W6MoN7 (Cm, #8), ε_[010] = -0.5%, uniaxial by SevenNet-l3i5 (machine-learned potential) → strain energy Es 0.252 meV atom⁻¹, axial stress under uniaxial loading (tensile positive) -1.584 GPa
Zr4TiO10 (R-3m) by rigid-ion Morse (force field) (remark: without LO-TO splitting) → highest optical phonon frequency at Γ 755 cm-1